Q: What does HSE06 give for a copper atom occupying an aluminum lattice site in cubic PdAl (space group P213) (site fraction 1/16)?
A: The density of states within about 0.4 eV of the Fermi energy is 0.287 states/eV per atom.

Q: What does HSE06 give for an antimony atom occupying a silicon lattice site in hexagonal Ta2Co3Si (space group P63/mmc) (site fraction 1/6)?
A: The density of states within about 0.4 eV of the Fermi energy is 0.549 states/eV per atom.

Task: estimate the PBEsol result for a zinc atom occupying a palladium lattice site (next to 2 Cu, 2 In and 8 Pd) in tetragonal Pd6CuIn (space group P4/mmm) (site fraction 1/24).
Answer: density of states within about 0.4 eV of the Fermi energy 0.794 states/eV per atom

Task: estimate the PBEsol result for hexagonal Pt3Al2 (space group P63/mmc).
Answer: density of states within about 0.4 eV of the Fermi energy 0.213 states/eV per atom

Q: What does HSEsol give for an arsenic atom occupying a germanium lattice site (next to 3 Ge and 1 Sn) in monoclinic ordered Sn0.6Ge0.4 (space group Cm) (site fraction 1/12)?
A: The density of states within about 0.4 eV of the Fermi energy is 0.090 states/eV per atom.

Q: What does r2SCAN give for TaW4MoN6 (space group P-6m2)?
A: The density of states within about 0.4 eV of the Fermi energy is 0.465 states/eV per atom.

Q: What does r2SCAN give for Nb substituting for Zr in L12 ZrAl3 (space group Pm-3m) (1 in 8)?
A: The density of states within about 0.4 eV of the Fermi energy is 0.428 states/eV per atom.

Q: What does rVV10 give for Fe4MnSi7 (space group C2/m) (far pair)?
A: The density of states within about 0.4 eV of the Fermi energy is 0.456 states/eV per atom, the spin polarization P close to the Fermi level is 4.57 %, the total magnetic moment per cell is 7.238 μ_B and the largest local spin magnetic moment μ_spin is 2.966 μ_B.

Task: estimate the LDA result for cubic Y6PbGeC2 (space group Fm-3m).
Answer: density of states within about 0.4 eV of the Fermi energy 0.447 states/eV per atom

Q: What does r2SCAN give for MnFe2PtNi2 (space group P4mm) (remark: not the ground state)?
A: The density of states within about 0.4 eV of the Fermi energy is 0.684 states/eV per atom, the spin polarization P close to the Fermi level is -56.56 % and the largest local spin magnetic moment μ_spin is 3.877 μ_B.

Q: What does TASK give for triclinic Zr3Ge (space group P1)?
A: The density of states within about 0.4 eV of the Fermi energy is 0.830 states/eV per atom.

Task: estimate the r2SCAN result for a neutral cobalt antisite on the silicon site (site 4 of 4) in monoclinic Co3NiSi8 (space group C2/m) (supercell of 36 atoms).
Answer: density of states within about 0.4 eV of the Fermi energy 0.297 states/eV per atom and spin polarization P close to the Fermi level -1.57 %